DFT results

orthorhombic BaGaF5 [P2_12_12_1]; r2SCAN; rms atomic displacement of barium per Cartesian direction at 298 K 0.098 Å; rms atomic displacement of gallium per Cartesian direction at 298 K 0.086 Å; rms atomic displacement of fluorine per Cartesian direction at 298 K 0.119 Å